Computed values

wurtzite ZnO, Ru_Zn, charge +1, spin 5/2, about C3v symmetry, nucleus: Zn with 4 O at 1.95 to 2.01 Å, 3.3 Å from the atom with the most spin, mean of 6 alike by PBEsol on HSE06 geometries -> zinc-67 nuclear quadrupole coupling constant (NQCC) 10.7 MHz, net unpaired spin inside the atomic Voronoi polyhedron 0.016 electrons